Computed values

With HISS, we obtain for YScCu2 in No. 123 an electronic density of states near the Fermi level (within about 0.2 eV) of 0.494 states/eV per atom and an average electron speed at the Fermi level of 5.664 10⁵ m/s.

With DFT-r2SCAN, we obtain for the (100) surface plane of NbVB in No. 139 (8.2 Å film) an electronic density of states near the Fermi level (within about 0.2 eV) of 0.711 states/eV per atom.

With DFT-HSE06, we obtain for the (110) surface plane of TaPd2Cu in No. 123 (10.0 Å film) an electronic density of states near the Fermi level (within about 0.2 eV) of 0.443 states/eV per atom.

Calculations on the (100) surface of Ca3Pd in Pnma (7.7 Å film) with DFT-HSE06 (remark: doubtful) yield an electronic density of states near the Fermi level (within about 0.2 eV) of 0.693 states/eV per atom.

With BEEF-vdW, we obtain for the (11-20) surface of HfTiNbN3 in P3m1 (9.3 Å film) an electronic density of states near the Fermi level (within about 0.2 eV) of 0.490 states/eV per atom.

Calculations on the (100) surface plane of LaIr2Al2 in No. 129 (10.7 Å film) with r2SCAN+D3(BJ) (remark: doubtful) yield an electronic density of states near the Fermi level (within about 0.2 eV) of 0.573 states/eV per atom.

Calculations on the (010) surface of Y6BSe3S2 in C2/m (17.6 Å film) with HISS yield an electronic density of states near the Fermi level (within about 0.2 eV) of 0.333 states/eV per atom.

Calculations on the (100) surface of TiSi in Cmmm (9.0 Å film) with DFT-r2SCAN yield an electronic density of states near the Fermi level (within about 0.2 eV) of 0.733 states/eV per atom.

Calculations on Nb5Mo4 in I4/mmm with DFT-PBEsol yield an electronic density of states near the Fermi level (within about 0.2 eV) of 0.632 states/eV per atom, a polycrystalline shear modulus in the Voigt-Reuss-Hill approximation of 88.29 GPa, a modulus of elasticity (Hill average) of 234.1 GPa, an elastic stiffness c11 of 381.0 GPa, an elastic stiffness c12 of 142.1 GPa and an elastic stiffness c13 of 142.9 GPa.

Calculations on the (001) surface of Rh4Pd in Immm (6.7 Å film) with DFT-r2SCAN yield an electronic density of states near the Fermi level (within about 0.2 eV) of 1.979 states/eV per atom.

With DFT-PBEsol, we obtain for the (110) surface plane of Ti3NbFe2 in No. 123 (8.3 Å film) an electronic density of states near the Fermi level (within about 0.2 eV) of 0.926 states/eV per atom.

Calculations on a film, in (100) orientation, of Mg4PdAl (about 10 Å thick, with Ag for the outermost Mg) with rev-vdW-DF2 (remark: doubtful) yield an electronic density of states near the Fermi level (within about 0.2 eV) of 0.387 states/eV per atom.